DFT results

We ran EAM (force field) on orthorhombic Ti₂MoAl₃ (Cmmm, no. 65) and found that its bulk modulus is 63 GPa.

We ran HSE on rhombohedral Ba₃Be₃As₂PH₃ (R3, no. 146) and found that its elastic Debye temperature θ_D is 383.9 K.

When a 2D sheet of monoclinic HfZrSSe₃ (Cm, no. 8) (number of layers: 1) is calculated with rVV10, the formation energy from the elements is -1.30 eV/atom.

When the neutral Pt vacancy (VPt) (4-fold site) in orthorhombic La₃Pt₄Ge₂Si₂ (Immm, no. 71) (33-atom supercell) is calculated with GGA-PBEsol, the density of states N(E) averaged over approximately E_F ± 0.4 eV is 0.646 states/eV per atom.

When the (110) facet of tetragonal Rh₈Al (I4/mmm, no. 139) (17.0 Å thick) is calculated with GGA-PBEsol, the surface energy γ is 2.62 J/m2.

We ran vdW-DF3-opt2 on the (001) surface of Mo2Pd3 (I4/mmm) (9.9 Å film) and found that its calculated energy band gap is 0.00 eV.

We ran GGA-PBEsol on the (11-20) facet of trigonal RbTlZn₂Sb₂ (P-3m1, no. 164) (4.5 Å thick) and found that its EA is 2.95 eV.

We ran PBEsol+DMFT on the (100) facet of tetragonal SrFeRhAs₂ (I-4m2, no. 119) (4.0 Å thick) and found that its largest long-lived d-shell local moment in the paramagnetic state is 2.227 μ_B and its largest unscreened (instantaneous) d-shell local moment is 2.517 μ_B.

We ran r²SCAN on tetragonal Gd₂Pd₂In (P4/mbm, no. 127) and found that its density of states N(E) averaged over approximately E_F ± 0.2 eV is 0.602 states/eV per atom, its spin polarization ratio near the Fermi energy is 15.84 % and its maximum atom-resolved spin moment is 7.134 μ_B.

We ran HSE on substitutional Br on the O site (BrO) (next to 1 Cu) in orthorhombic Sr₂CuO₃ (Immm, no. 71) (1-in-15 replacement) (remark: doubtful: the run may have ended in a false, metastable or unconverged electronic or spin state) and found that its density of states N(E) averaged over approximately E_F ± 0.4 eV is 0.103 states/eV per atom.

When RbInSeS (P2/m) is calculated with AK13 (remark: doubtful), the direction-averaged hole mass m_h (harmonic mean) is 0.998 m_e.

We ran BEEF-vdW on the (100) facet of orthorhombic Hf₂MoZn₂ (Cmmm, no. 65) (7.3 Å thick) (remark: doubtful: it includes the strain energy of another functional's geometry) and found that its surface energy γ is 1.84 J/m2.

When the (11-20) facet of rhombohedral CaLaPTe (R3m, no. 160) (15.1 Å thick) is calculated with r²SCAN, the EA is 3.02 eV.

We ran HSE on substitutional Cd on the Ag site (CdAg) in rhombohedral Mg₂AgO₆I (R3, no. 146) (1-in-4 replacement) (remark: doubtful) and found that its calculated max. energy gap near E_F is 1.647 eV.

We ran DFT-LDA on the neutral Ta vacancy (VTa) in trigonal TaNb₂SiC₄ (P3m1, no. 156) (32-atom host supercell, chemical potentials taken from the elemental phases) (remark: doubtful: it includes the strain energy of another functional's geometry) and found that its energy of formation is 4.54 eV.

When substitutional Pt on the Pd site (PtPd) in orthorhombic NbPdSi (Pnma, no. 62) (1-in-8 replacement) is calculated with HSE12, the density of states N(E) averaged over approximately E_F ± 0.4 eV is 0.357 states/eV per atom.

When a 2D sheet of monoclinic WSnS₂Te₂ (Cm, no. 8) (number of layers: 1) is calculated with HSE12s (remark: doubtful), the workfunction is 5.41 eV.

When the (010) facet of orthorhombic LiTaO₃ (Cmcm, no. 63) (3.8 Å thick) is calculated with DFT-LDA, the workfunction is 5.71 eV.

When a (101)-oriented film of Y₄ZnAl (~10 Å thick, outermost Y replaced by Lu) is calculated with r²SCAN, the workfunction is 3.10 eV.

When the (110) facet of cubic Hf₂RuRh (Fm-3m, no. 225) (9.1 Å thick) is calculated with HSE, the density of states N(E) averaged over approximately E_F ± 0.2 eV is 0.382 states/eV per atom.

We ran GGA-PBEsol on substitutional Zr on the Sc site (ZrSc) (8-fold site) in rhombohedral Sc₄Pt₂PdAg (R-3m, no. 166) (1-in-16 replacement) and found that its energy of substitution is 0.63 eV.

When orthorhombic Sr₃MgIn (Cmcm, no. 63) is calculated with r2SCAN+SOC, the volume per atom is 38.8 A^3/atom.

We ran PET-MAD-S 1.6 (machine-learned potential) on the (10-10) facet of hexagonal Zr₃Pt₂AuAl₃ (P-62m, no. 189) (5.9 Å thick) and found that its surface energy γ is 2.12 J/m2.

We ran MACE-MPA-0 (machine-learned potential) on rhombohedral SrMg₂Ag₂Sn₂ (R-3m, no. 166) and found that its formation energy from the elements is -0.36 eV/atom.